DFT results

A Zn atom (neighbours O at 1.92, 1.95 and 2.01 Å; H at 1.79 Å; nearest metal Zn at 2.80 Å; 1.79 Å from the defect) at an O vacancy holding one H (charge +1; as H on metal; the missing O was bonded to 1 In, 1 Ga and 1 Zn; nearest metals Zn at 1.8 Å, In at 2.0 Å, Ga at 2.8 Å, Zn at 3.0 Å and Zn at 3.3 Å) in a-InGaZnO4 at a low density of 5.24 g/cm³ was studied in LAK ΔSCF on r2SCAN geometries (remark: not checked against measurements; a learned potential made the glass; the structure isn't a minimum in HSE06; without the cell's charged background, about 0.2 eV higher per unit of positive charge), where its core-electron binding energy shift ΔCEBE of Zn 2p from the Zn mean in the defect-free film equals -0.02 eV.
Within transition-state theory on r2SCAN+rVV10, bis(ethylbenzene)molybdenum adsorbed on a full inhibitor layer of 3-hexyne (bound by hexyne → C6H9* + ½ H2; 2.8 per nm²) on clean TiN(100) (1.78 nm² cell) (remark: not checked against measurements; a structure isn't fully relaxed; its electronic state is in doubt; with estimated vibrations) is found to have a molecular desorption activation energy from the local Arrhenius slope at 250 °C of 0.68 eV, a log10 of the frequency factor for molecular desorption in s⁻¹ at 250 °C of 18.4, a log10 k_des (k_des in s⁻¹) for desorption of the intact molecule at 150 °C of 10.4, a log10 k_des (k_des in s⁻¹) for desorption of the intact molecule at 250 °C of 11.9 and a log10 k_des (k_des in s⁻¹) for desorption of the intact molecule at 350 °C of 13.0.
The reaction MoCl5 → MoCl4* + Cl* at a full inhibitor layer of phenol (bound by phenol + OH* → C6H5O* + H2O; 3.6 per nm²), less one molecule per cell, on a-Al2O3 with a surface OH coverage of 7.2 per nm² (1.11 nm² cell) was studied in r2SCAN+rVV10 (remark: not checked against measurements; one patch of a glass that a learned potential made; the slab has a lower form), where its energy change of reaction from isolated reactants to adsorbed products equals -0.42 eV.
subsurface interstitial H under the Rh(111) surface (the most weakly bound atom of an adsorbed layer of 10.6 H atoms/nm² (6 per cell), with the others left on the surface, most stable site 2.15 to 4.3 Å deep) was studied in rev-vdW-DF2, where its z(H) − z(top atoms of clean surface) equals -3.28 Å, its distance from the hydrogen atom to its nearest rhodium neighbor equals 1.92 Å, its distance d_H–H to the nearest neighbouring H of the overlayer equals 4.57 Å and its net charge on hydrogen (Bader partitioning) equals -0.06 e.